First-principles data

Q: What does PBEsol give for randomly located aluminum vacancy defects (V_Al) in Al-Y compound Al3Y [P6_3/mmc] (6.2 per 100 lattice sites, or 8% of the Al sites)?
A: The theoretical density is 3.58 g/cc and the volumetric strain with respect to the ideal crystal with an equal number of sites (error bar of at least 0.5 percentage points) is -1.3 %.

Task: estimate the PBEsol result for Hf randomly substituted for Cu in Cu [Fm-3m] (12.0 per 100 lattice sites).
Answer: theoretical density 10.2 g/cc and volumetric strain with respect to the ideal crystal with an equal number of sites (error bar of at least 0.5 percentage points) 11.3 %

Task: estimate the r2SCAN+rVV10 result for polar orthorhombic (Pca21) HfO2 with Ba on 3.12% of the cation sites and Mo on 3.12% of the cation sites (stress-free, one quasi-random Hf30BaMoO64 cell).
Answer: calculated density 10.206 g/cc and ω_eff of the polar phonons 290 cm⁻¹

Task: estimate the r2SCAN+rVV10 result for wurtzite GaN co-doped with Sr (8.33% of cation sites) and Zr (8.33% of cation sites) (stress-free, one quasi-random Ga40Sr4Zr4N48 cell).
Answer: calculated density 5.895 g/cc, effective polar phonon frequency perpendicular to the c axis 505 cm⁻¹ and effective polar phonon frequency along c 464 cm⁻¹